DFT results

RuCo2NiSi4 in R-3m was studied in MACE-MPA-0 (machine-learned potential) (remark: without LO-TO splitting), where its highest phonon wavenumber at q = 0 (without LO–TO splitting) equals 334 cm-1.
Mo2SSe2Te in P3m1 ((0001)-plane biaxial strain: +1.5%, cell clamped out of plane) was studied in DFT (LDA) (remark: without LO-TO splitting), where its highest phonon wavenumber at q = 0 (without LO–TO splitting) equals 417 cm-1.
Within PET-OMat-S (machine-learned potential), Cd4MnS5 in R3m ((0001)-plane biaxial strain: -3%, cell clamped out of plane) is found to have a strain energy of 18.77 meV atom⁻¹ and a mean in-plane normal stress in the tension-positive convention of -4.210 GPa.
CsKMgSe2 in P-4m2 was studied in DFT (LDA), where its compression modulus equals 28 GPa.
Within SevenNet-l3i5 (machine-learned potential), CoGaAl in F-43m is found to have a polycrystalline longitudinal sound velocity of 4.996 km/s, a polycrystalline transverse sound velocity of 2.179 km/s and a Debye temperature ΘD from the average sound velocity of 295.8 K.
Al5P4As in R3m was studied in SevenNet-l3i5+D3(BJ) (machine-learned potential), where its compression modulus equals 92 GPa.
YGaO3 in R32 was studied in B3LYP, where its calculated lowest direct bandgap equals 5.178 eV.
Within DFT-HSE06, CdHgSSe in R3m (under uniaxial strain of -0.5% in the [0001] direction) is found to have a calculated lowest direct bandgap of 0.463 eV.
Within DFT-PBEsol, BaMgHfZrO6 in Pmmm is found to have an average volume per atom of 14.0 Å³ per atom.
Within DFT-PBEsol, NiAl2 in C2/m ((001)-plane biaxial strain: -2.25%, cell clamped out of plane) is found to have a density of states within about 0.2 eV of the Fermi energy of 0.330 states/eV per atom, a strain energy of 13.73 meV atom⁻¹ and a mean in-plane normal stress in the tension-positive convention of -7.707 GPa.
Rb2PbO2 in P212121 was studied in HSE06@PBE, where its calculated bandgap energy equals 3.47 eV.
Within DFT-PBE, SnGe in R-3m is found to have a cell parameter a of 4.387 Å, a c lattice constant of 21.85 Å, a volumetric mass density of 5.236 g cm⁻³ and a mean nearest-neighbour distance of 2.661 Å.